Simulation summary

crystal & symmetry & theory & result \\
\hline
Mo$_2$RhNi & Pmmm & DFT-r2SCAN & wavenumber of the lowest-lying optical phonon at the Brillouin zone centre (negative if imaginary) 129.6 1/cm \\
Mg$_3$Cu$_4$Al & P4/mmm & DFT-r2SCAN & ρ$_{ph}$(300 K) in the ab plane 5.524 uOhm cm; c-axis electron-phonon resistivity at 300 K 6.400 uOhm cm; λ$_e$-ph 0.289; electron mean free path at 300 K 18.50 nm \\
BaSn$_2$ & P$\bar{3}$m1 & DFT-r2SCAN & wavenumber of the lowest-lying optical phonon at the Brillouin zone centre (negative if imaginary) 85.69 1/cm \\
delafossite InCuO$_2$ & - & DFT-PBEsol & heat of formation -1.18 eV per atom \\